First-principles data

SrPt₂SiAl in #119, at the lattice parameters of SrPt₂GaAl by DFT-r2SCAN → mean distance to the closest neighbouring atom 2.653 Å, ⟨dNN⟩ (Si site, 4-fold coordination) 2.481 Å
Hf₂CrIn in #123, uniaxial [100] strain of +2.4%, laterally clamped by DFT-r2SCAN → mean distance to the closest neighbouring atom 2.870 Å, min. Cr–1NN distance 2.801 Å, maximum distance from Cr to its first-shell neighbors 2.801 Å
Zr₂As in #189, at the lattice parameters of Ti₂As by DFT-r2SCAN → mean distance to the closest neighbouring atom 2.593 Å, average distance from the Zr site to the atoms in its nearest-neighbour shell 2.855 Å
FeNiP in #189, +1.8% shear deformation between [112̄0] and [0001] by DFT-r2SCAN → mean distance to the closest neighbouring atom 2.256 Å, min. Ni–1NN distance 2.193 Å, maximum distance from Ni to its first-shell neighbors 2.285 Å
CaYCuAg in #216, at the lattice parameters of CaYAuAg by DFT-r2SCAN → mean distance to the closest neighbouring atom 3.119 Å, ⟨dNN⟩ (Cu site, 8-fold coordination) 3.119 Å
ordered PtS₁.₅Te₀.₅ in #156, (0001) biaxial strain, ε∥ = +3%, ε⊥ = 0 by r2SCAN+D3(BJ) → mean distance to the closest neighbouring atom 2.489 Å, min. Te–1NN distance 2.613 Å, maximum distance from Te to its first-shell neighbors 2.613 Å
HgTe in #154, +1.2% shear deformation between [112̄0] and [0001] by DFT-HSE06 → mean distance to the closest neighbouring atom 2.696 Å, min. Hg–1NN distance 2.692 Å, maximum distance from Hg to its first-shell neighbors 2.703 Å
Ti₂NiB₂ in #127, at the lattice parameters of Ti₂RuB₂ by DFT-r2SCAN → mean distance to the closest neighbouring atom 2.120 Å, ⟨dNN⟩ (Ni site, 12-fold coordination) 2.577 Å
La₂RuLi₃ in #166, at the lattice parameters of La₂RuZn₃ by DFT-r2SCAN → mean distance to the closest neighbouring atom 2.878 Å, ⟨dNN⟩ (Li site, 6-fold coordination) 2.744 Å
Li₂AgSbS₄ in #121, at the lattice parameters of Li₂AgAsS₄ by DFT-r2SCAN → mean distance to the closest neighbouring atom 2.365 Å, ⟨dNN⟩ (Sb site, 4-fold coordination) 2.340 Å
YGa₄ScN₆ in #156, at the lattice parameters of YGa₄AlN₆ by DFT-r2SCAN → mean distance to the closest neighbouring atom 1.957 Å, ⟨dNN⟩ (Sc site, 4-fold coordination) 2.042 Å
Ag₃PO₄ in #164, uniaxial [112̄0] strain of +1%, laterally clamped by DFT-HSE06 → mean distance to the closest neighbouring atom 1.817 Å, min. Ag–1NN distance 2.267 Å, maximum distance from Ag to its first-shell neighbors 2.683 Å
Ga₄AlBN₆ in #146, uniaxial [0001] strain of +2%, laterally clamped by DFT-r2SCAN → mean distance to the closest neighbouring atom 1.792 Å, min. B–1NN distance 1.647 Å, maximum distance from B to its first-shell neighbors 1.709 Å
KTaF₆ in #166, at the lattice parameters of TlTaF₆ by DFT-r2SCAN → mean distance to the closest neighbouring atom 2.038 Å, ⟨dNN⟩ (K site, 12-fold coordination) 3.058 Å
WC-type NbN, +1.5% shear deformation between [112̄0] and [11̄00] by DFT-PBEsol → mean distance to the closest neighbouring atom 2.211 Å, min. N–1NN distance 2.211 Å, maximum distance from N to its first-shell neighbors 2.222 Å
RuIr₂ in #139, at the lattice parameters of RuPt₂ by DFT-r2SCAN → mean distance to the closest neighbouring atom 2.730 Å, ⟨dNN⟩ (Ir site, 12-fold coordination) 2.756 Å